Calculated properties

At the GGA-PBEsol level, In3AlN3As (Pm) (-2.4% biaxial strain in the (100) plane) (remark: doubtful: the k-mesh, or the interpolation on it, may be too coarse) shows a volume of 16 Å³ per atom.

According to PBEsol+U, GdPdAl (Pnma) has a net magnetic moment of 2.4 μB per atom.

According to PBEsol+DMFT, Nb6CoPt (Pm-3) has a largest lasting moment of a d shell in the paramagnet of 0.384 μB, a largest instantaneous moment of a d shell of 1.737 μB and a mass enhancement of the quasiparticles of 1.253.

According to DD-r2SCANH, C2H9N4O4As (Cc) (at 1 GPa) has a theoretical smallest direct gap of 8.505 eV.

At the r²SCAN level, AlScPt2Ga2 (P-3m1) (at the lattice parameters of MgScPt2Ga2) shows a mean distance to the nearest neighbour of 2.655 Å and a mean distance from the Al site to its 14 nearest neighbours of 2.905 Å.

At the rev-vdW-DF2 level, HfZr2S6 (P-31m) shows a formation energy of -1.7 eV per atom.

According to PBEsol+SOC, CeP5 (P21/m) has a net magnetic moment of 0.0 μB per atom.

According to HSE06, TaCo4Al5 (P4/mmm) (+1% biaxial strain in the (001) plane) has a density of states within about 0.2 eV of the Fermi level of 0.282 states/eV per atom, an energy relative to the unstrained cell of 2.660 meV/atom and a mean in-plane stress, positive in tension of 3.555 GPa.

At the HSE06 level, Pt5PbP (P4/mmm) (+2.4% biaxial strain in the (110) plane) shows a theoretical band gap of 0.0 eV.

According to vdW-DF-cx, MgNi2O3 (Immm) (remark: not the ground state) has a density of states within about 0.4 eV of the Fermi level of 0.434 states/eV per atom, a spin polarisation near the Fermi level of -14.25 % and a largest spin moment on one atom of 1.448 μB.

At the r2SCAN+rVV10 level, Cr2InC (R3m) shows a volume of 12 Å³ per atom.

At the revTPSS level, Mg2Sc6O (Fm-3m) (-4.5% (110) biaxial strain, out-of-plane dimension fixed) shows a density of states within about 0.2 eV of the Fermi level of 1.007 states/eV per atom.

According to GLLB-SC, Zr4Rh4SbAs3 (P-43m) has a theoretical band gap of 1.6 eV.

At the GGA-PBEsol level, SrLaF5 (C2/c) shows a volume of 15 Å³ per atom.

Experiment gives unstrained ZnO (P63mc) an electron mass of 0.28 m_e (density-of-states). According to BLYP, ZnO (zinc(II) oxide) (P3m1) (under biaxial strain of +1.2% in the (0001) plane) has a mean electron effective mass of 0.15 electron masses.

At the rev-vdW-DF2 level, Nb2MoS2Se4 (P3m1) (uniaxial strain ε = +2.4% along [11-20]) shows a lattice constant a of 3.349 Å, a lattice constant c of 19.53 Å, a density of 5.704 g/cm³, a mean distance to the nearest neighbour of 2.536 Å, a shortest distance from S to its first shell of neighbours of 2.444 Å and a longest distance from S to its first shell of neighbours of 2.473 Å.

At the r²SCAN level, SbNiF6 (R-3) (at 3 GPa) shows a net magnetic moment of 0.1 μB per atom.

At the LDA level, PbZnTe2 (R3m) (-1% biaxial strain in the (0001) plane) shows a lowest optical phonon at the zone centre (negative if imaginary) of 23.05 cm⁻¹.

At the PET-OMat-S (machine-learned potential) level, AcLaTl2Te3Se (Pm) shows a volume of 39 Å³ per atom.

According to GGA-PBEsol, Al2Si2O7 (Fd-3m) has a bulk modulus of 268 GPa.

According to DD-r2SCANH, GdAgOTe (P4/nmm) has a theoretical band gap of 2.4 eV.

According to v2-sregTM, In6AsSb5 (Pmmm) has a reflectance at 589 nm of 78.04 %, a refractive index at 589 nm of 2.650, an extinction coefficient at 589 nm of 5.912, a refractive index at 193 nm of 0.309 and an extinction coefficient at 193 nm of 2.148.

At the GGA-PBEsol level, Sr5Ge3O8 (I4mm) shows a mean electron effective mass of 0.38 electron masses.

According to vdW-DF, LaFeSi3 (I4mm) (uniaxial strain ε = -3% along [110]) has a density of states within about 0.2 eV of the Fermi level of 0.457 states/eV per atom.